| crystal | symmetry | system | functional | remark | result |
|---|---|---|---|---|---|
| gas-phase oxygen atom transfer reaction PtCl2(CO) + N2O → PtOCl2(CO) + N2 | - | - | transition-state theory with Eckart tunneling on PBE0-D3(BJ)//ωB97X-D3(BJ) | the same calculation in ωB97M-V missed its lab check on rates; needs a change of spin, so may be far slower; strong spin-orbit coupling is left out | log10 of the HPL rate coefficient (cm³ molecule⁻¹ s⁻¹) on the singlet PES at 100 °C -30.2; log10 of the HPL rate coefficient (cm³ molecule⁻¹ s⁻¹) on the singlet PES at 200 °C -26.6; log10 of the HPL rate coefficient (cm³ molecule⁻¹ s⁻¹) on the singlet PES at 300 °C -24.1; log10 of the HPL rate coefficient (cm³ molecule⁻¹ s⁻¹) on the singlet PES at 400 °C -22.4 |
| amorphous In-Ga oxide (In:Ga = 1:1) | - | In atom (bonded to 6 O at 2.12 to 2.39 Å), defect-free, quenched sample 2 | LAK on r2SCAN geometries | such values missed their lab check, which had only other elements; a learned potential made the glass; the sign means little, as η is near 1 | ¹¹⁵In NMR quadrupolar coupling parameter C_Q 188 MHz |
| breaking of the Si-N bond by OH⁻(aq) in SiN_x modeled as the cluster Si(OH)$_3$-NH$_2$ | - | 1 further explicit water, etchant at 1 mol/L, associative path | PBE0-D3(BJ)/SMD//B3LYP-D4 | this method missed its lab check; with so few waters the separated reactants lie too high, so the etchant seems too reactive; ωB97M-V's Si-N barriers are far below those from measured etch rates | Δ‡G at 25 °C (greatest increase from the reactants or any preceding local minimum) 52.8 kJ/mol; decadic logarithm of the Eyring–Polanyi rate per bond in s⁻¹ at 25 °C with etchant at 1 mol dm⁻³ 3.5 |
| bcc tantalum metal | - | r2SCAN structure | r2SCAN with spin–orbit coupling + Boltzmann transport with a constant mean free path | the same calculation in r2SCAN missed its lab check | apparent carrier density 1/(e·abs(⟨R$_H$⟩)) at 295 K 6.63 ×10²² cm⁻³; 295 K Hall mobility per nm of MFP 2.16 cm2/V·s |
| reaction Ti(CH3CH(CH3)O)2* → Ti(CH3CH(CH3)O)(CH3C(CH3)O)* + H* on Si-terminated C54-TiSi2(111) | - | - | rev-vdW-DF2 | this method puts whole depositions too far uphill | ΔE$_r$ (each adsorbed species calculated separately) 0.36 eV |
| step in which adsorbed CHCHCHCH(CH)O and adsorbed O react to give adsorbed CHCHCHCH(C)O and adsorbed OH on Mo(111) | - | - | RPBE//rev-vdW-DF2 | not checked against measurements | ΔE$_r$ (each adsorbed species calculated separately) -0.29 eV |
| N in place of one Si atom 2.7 Å below the Si-terminated hexagonal MoSi2(10-11) surface | - | N relaxes off the site | rev-vdW-DF2 | - | vertical offset of N above the highest atoms of the clean substrate -0.68 Å; displacement Δr of N from its nominal lattice site 2.23 Å; shortest N–Si distance 1.80 Å; shortest N–Mo distance 2.25 Å; N Bader charge -2.01 e; largest host-lattice atomic displacement u$_{max}$ 0.99 Å |
| amorphous ternary oxide containing gallium and zinc in a mole ratio of 2 to 1 | - | O atom (bonded to 3 Ga; 3.50 Å from the defect) at interstitial H (charge +1; as a hydroxyl; nearest metals Ga at 2.4 Å, Zn at 2.5 Å, Ga at 2.7 Å, Ga at 2.8 Å and Zn at 2.8 Å) | HSE06 on r2SCAN geometries | such values missed their lab check; a learned potential made the glass | ¹⁷O quadrupolar coupling constant C_Q 5.63 MHz |
| SiCl3CH3 adsorbed on Si-terminated TiSi(210) (axes b < c < a) | - | - | detailed balance with unit sticking on rev-vdW-DF2 | this method missed its lab check on binding energies | desorption rate constant at 200 °C, log10(k/s⁻¹) 10.2; desorption rate constant at 300 °C, log10(k/s⁻¹) 11.2; desorption rate constant at 400 °C, log10(k/s⁻¹) 11.8 |
| SiO$_2$ (amorphous) on Ga$_2$O$_3$($\bar{2}$01) (β phase) | - | O atom (bonded to 2 Si at 1.61 to 1.63 Å with an angle of 170°; 1.4 Å into the amorphous SiO2 from the interface) in a stack | HSE06 ΔSCF | atoms' shifts narrowly missed their lab check; one small model of the interface; includes this model's interface dipole | O 1s photoemission peak shift on the binding-energy scale, measured from the mean position inside the β-Ga$_2$O$_3$ 1.45 eV |
| ordered Hf$_{0.5}$Zr$_{0.5}$O$_2$ | Pc | vacancy-F pair (V$_{Hf}$–F$_{O}$), polar orthorhombic phase, Hf and Zr in alternate (001) planes, charge -3, on the O site with 2 Hf at 2.04 to 2.13 Å and 1 Zr at 2.17 Å, atom: Hf with 6 O at 2.03 to 2.22 Å and 1 F at 2.14 Å, 2.1 Å from the defect | DFT (r2SCAN) | - | net Bader charge on Hf in the ground state 2.66 e; change in Hf Bader charge relative to the perfect crystal 0.00 e |
| gaseous Si(OMe)3(OCH2CF3) | - | name: trimethoxy(2,2,2-trifluoroethoxy)silane | ωB97M-V//ωB97X-D3(BJ) | - | O 2p contribution to the orbital from which the electron is removed in vertical ionisation 76 %; H 1s contribution to the orbital from which the electron is removed in vertical ionisation 14 %; C 2p contribution to the orbital from which the electron is removed in vertical ionisation 7 %; √⟨r²⟩ of the orbital emptied upon vertical ionization 2.1 Å |
| gaseous RuFCl | - | name: chlorofluororuthenium | B2GP-PLYP-D3(BJ)//ωB97X-D3(BJ) | not checked against measurements | vertical IE 10.35 eV; adiabatic ionisation energy 10.06 eV; EA_v 2.25 eV; EA (adiabatic) 2.33 eV; vertical detachment energy of the anion 2.42 eV |
| Br atom loss from gaseous PO$_2$Br to form PO$_2$ | - | - | CCSD(T)//ωB97X-D3(BJ) | not checked against measurements | ΔE$_{diss}$(0 K) 2.78 eV |
| free-standing rock-salt (Fm-3m) ZnO(110) slab with 7 cation layers | - | bare | r2SCAN+rVV10 | not checked against measurements; it may have no barrier to the lower form; only metastable; the k-mesh can miss a band edge | bulk-referenced electron affinity (average of the two surfaces) 4.16 eV |
| melt-quenched amorphous InGaZnO$_4$ (quench rate 3 K/ps) | - | O atom (bonded to 1 In, 1 Ga and 1 Zn; 3.21 Å from the defect) at an O vacancy (charge 0; the missing O was bonded to 1 Ga and 2 Zn; nearest metals Zn at 1.5 Å, Ga at 1.7 Å, Zn at 1.9 Å, Zn at 3.2 Å and Zn at 3.5 Å) | LAK on r2SCAN geometries | such values missed their lab check; a learned potential made the glass | ¹⁷O quadrupolar coupling constant C_Q 4.27 MHz |